Calculated properties

K₂Mg₂Si₂O₇(101̄0) surface in #162, 4.4-Å-thick slab / DFT-HSE06 / surface energy γ 0.83 J m⁻²
Si2CSn in Fmm2, (100) surface, 9.2 Å film / HISS (remark: doubtful: it includes the strain energy of another functional's geometry) / surface energy γ 1.15 J m⁻²
MgLuAlO₄(112̄0) surface in #160, 5.0-Å-thick slab / DFT-HSE06 / surface energy γ 1.30 J m⁻²
W₇Cr₆(101̄1) surface in #166, 4.1-Å-thick slab / MACE-MPA-0 (machine-learned potential) / surface energy γ 2.99 J m⁻²
ScCuSe₂(001) surface in #12, 11.7-Å-thick slab / HSE12s (remark: doubtful: it includes the strain energy of another functional's geometry) / surface energy γ 0.25 J m⁻²
LaCN2F in Cmcm, (100) surface, 5.8 Å film / DFT-PBEsol / surface energy γ 0.79 J m⁻²
V3Cr4 in R3m, (11-20) surface, 4.0 Å film / SevenNet-l3i5 (machine-learned potential) / surface energy γ 3.00 J m⁻²
SmMnSi in P4/nmm, (100) surface, 3.9 Å film / DFT-PBEsol / surface energy γ 1.49 J m⁻²
Ba₂Zn(110) surface in #139, 11.5-Å-thick slab / DFT-PBEsol / surface energy γ 0.43 J m⁻²
ordered Sn₀.₅Ge₀.₅S₀.₅Se₀.₅(100) surface in #59, 8.0-Å-thick slab / DFT-r2SCAN (remark: doubtful: it includes the strain energy of another functional's geometry) / surface energy γ 0.05 J m⁻²
ScNiCu in Cmcm, (100) surface, 5.9 Å film / HSEsol (remark: doubtful: it includes the strain energy of another functional's geometry) / surface energy γ 1.73 J m⁻²
ordered In₀.₅Al₀.₅Sb(112̄0) surface in #160, 11.2-Å-thick slab / DFT-r2SCAN / surface energy γ 0.52 J m⁻²